{"compound": "alpha-quartz silicon dioxide", "space_group": "P3221", "system": "Se(O), charge +1, spin 1/2, about C1 symmetry, nucleus: O with 2 Si at 1.62 to 1.63 Å, 3.25 Å from the atom with the most spin", "method": "HSE06", "isotropic ¹⁷O HFCC [MHz]": -9.87, "electron–nuclear dipolar coupling constant T for ¹⁷O (A∥ = A_iso + 2T) [MHz]": -2.74, "oxygen-17 quadrupole coupling constant (QCC) [MHz]": -5.27, "asymmetry of the EFG tensor": 0.39, "net spin within the atom's Voronoi cell [electrons]": 0.023, "integrated s spin density inside the atomic PAW sphere [electrons]": 0.001}